Computed values

With PBEsol, we obtain for Mg2CdO3 [P-6m2] an atomic volume of 12.8 Å³/atom.
With LDA, we obtain for ordered Mg0.75Zn0.25S [R-3m] an atomic volume of 16.8 Å³/atom.